Within r²SCAN+rVV10 with HSE06 band edges, the Fe_Zn defect in HgZn₂Te₃ [Cc] (site 4a at 0.0 0.42 0.0) (remark: further charges may be stable) is found to have a zero-phonon line (ZPL) for electron capture at q = +1 of 1.13 eV, a reorganisation energy λ for electron capture by a centre of charge +1 of 0.11 eV, a free-to-bound emission peak (radiative electron capture, initial q = +1) of 1.02 eV and a photoluminescence linewidth at 300 K for recombination of a conduction-band electron with the defect in charge state +1 of 0.17 eV.
Within r2SCAN meta-GGA, the N_O–S_O complex in β-Ga₂O₃ is found to have a lowest energy found relative to the nearest-neighbour configuration for defects 4.01 Å apart in charge state -1 of -0.07 eV and a lowest energy found relative to the nearest-neighbour configuration for defects 4.41 Å apart in charge state -1 of 0.04 eV.
Br interstitial migration in rutile GeO₂ (+1 charge state) was studied in r2SCAN meta-GGA, where its barrier to migration in the [0 0 1] direction equals 0.79 eV and its three-dimensional diffusion barrier (upper limit) equals 1.37 eV.
Within r²SCAN+rVV10, a CdAlSbS(101̄1) slab [R3m] (terminated by Cd over Sb and, on the other side, terminated by S over Al) is found to have an average surface energy of 0.78 J/m² and a directionally averaged mean tensile surface stress f of -0.1 N/m.
Within r²SCAN+rVV10, a SnTe₂S₆(100) slab [C2/m] (terminated by Te over 2 S, from the bulk band edges) is found to have an electron affinity of 4.56 eV.
The O_Sb defect in arsenopyrite-type RhSb₂ (site 4e at 0.16 0.14 0.83, in the growth that favours it most) was studied in r²SCAN with HSE06 band edges (remark: further charges may be stable), where its formation energy (charge +1, Fermi level at VBM) equals 2.62 eV and its formation energy (charge -1, Fermi level at VBM) equals 2.67 eV.
An isolated Rh solute atom in NbP [I4₁md] was studied in r2SCAN meta-GGA (remark: it replaces Nb), where its solution enthalpy at the solid solubility limit equals 1.68 eV and its volume change ΔV equals -3.1 Å³ per solute atom.
Within r2SCAN meta-GGA, the F_O–F_O complex in C-type Y₂O₃ is found to have a binding energy Eb (F_O (q = +1) + F_O (q = +1) ⇌ (F_O–F_O) (q = +2), > 0 is attractive) of -0.28 eV, a binding energy Eb (F_O (q = 0) + F_O (q = 0) ⇌ (F_O–F_O) (q = 0), > 0 is attractive) of 0.49 eV, a binding energy Eb (F_O (q = -1) + F_O (q = 0) ⇌ (F_O–F_O) (q = -1), > 0 is attractive) of 0.38 eV and a binding energy Eb (F_O (q = -1) + F_O (q = -1) ⇌ (F_O–F_O) (q = -2), > 0 is attractive) of -0.07 eV.